Q: What does r²SCAN give for a (001)-oriented Mg₁₃TeS₁₂ surface (space group C2/m) (remark: may be polar)?
A: The surface energy is 1.10 J/m².

Task: estimate the r²SCAN result for Heusler SnTiCo₂ (space group Fm3̄m).
Answer: density 8.50 g/cm³, energy above competing phases -68 meV/atom, cohesive energy 4.72 eV/atom and states at Fermi level 0.21 per eV per atom
Measurements on SnTiCo2 (Fm-3m) find a density of 8.49 g/cm³ (AlCu2Mn type, X-ray density).

Q: What does PBE0 give for MgCa₄Li₅SiPN₈ (space group Pm)?
A: The theoretical least direct gap is 4.34 eV, the density is 2.89 g/cm³ and the energy above competing phases is 24 meV/atom.

Task: estimate the r²SCAN result for a (0001)-oriented Nb₃AsS₆ surface (space group P6₃22).
Answer: work function 4.40 eV

Q: What does HSE give for Pb17PtZr6Ti12O54 (space group Pm)?
A: The theoretical band gap with spin-orbit coupling is 3.12 eV.

Q: What does r²SCAN give for the lanthanum aluminum iridium oxide La₂AlIrO₆ (space group P2₁/c)?
A: The shear modulus is 69 GPa and the Young's modulus is 184 GPa.

Task: estimate the r²SCAN result for SrBa₂B₂N₄ (space group Fd3̄m).
Answer: volume 18.4 Å³ per atom

Q: What does r2SCAN+rVV10 give for the (0001) surface of Pt2B (space group P-3m1)?
A: The work function is 5.36 eV.

Q: What does r²SCAN give for AgBS2 (space group I-42d)?
A: The density is 4.70 g/cm³, the energy above competing phases is 47 meV/atom and the cohesive energy is 4.05 eV/atom.

Q: What does r²SCAN give for AlNb₂Sc₂C₂Cl (space group R3̄m)?
A: The density is 4.70 g/cm³, the energy above competing phases is 41 meV/atom, the cohesive energy is 6.11 eV/atom and the states at Fermi level is 0.27 per eV per atom.

Task: estimate the DD-r2SCANH with spin-orbit coupling result for ZrO₃H₂ (space group P2₁/c).
Answer: excess of the least direct gap over the band gap by DD-r2SCANH 0.07 eV

Q: What does HSE06 with spin-orbit coupling give for Bi4MgS7 (space group P-3m1)?
A: The excess of the least direct gap over the band gap by HSE06 with spin-orbit coupling is 0.00 eV and the narrowing of HSE06's band gap by spin-orbit coupling is 0.67 eV.